Computed values

Task: estimate the DFT-HSE06 result for KLi2VO4 in I-42m, no. 121 (remark: doubtful).
Answer: orientationally averaged effective hole mass (harmonic average) 2.805 m_e

Task: estimate the DFT-PBEsol result for a (110) film of HfTiMoNi (about 9 Å thick).
Answer: a-axis length 4.424 Å, cell length b 6.256 Å, mean NN distance 2.584 Å and out-of-plane distance between the outermost atoms 6.715 Å

Q: What does DFT-PBEsol give for Te substituting for S in rock-salt YS in Fm-3m (1 in 16)?
A: The density of states within about 0.4 eV of the Fermi energy is 0.454 states/eV per atom.

Q: What does DFT-HSE06 give for a (100)-oriented surface of Li4CuNBr2 in Immm, no. 71 (5.5 Å film) (remark: doubtful: it includes the strain energy of another functional's geometry)?
A: The surface energy is 0.78 J m-2.